First-principles data

w-boron monoarsenide by r²SCAN => calculated density 5.206 g/cc, mean nearest-neighbor separation 2.066 Å, unit-cell parameter a 3.366 Å, c 5.576 Å, shortest interatomic distance involving B 2.066 Å [observed: BAs (F-43m): density = 5.22 g/cm³]
BiMg4 in P-3m1, #164 by r²SCAN => calculated density 4.104 g/cc, mean nearest-neighbor separation 3.159 Å, unit-cell parameter a 3.361 Å, c 12.66 Å, ⟨d⟩ from the Mg site to its 12 NNs 3.267 Å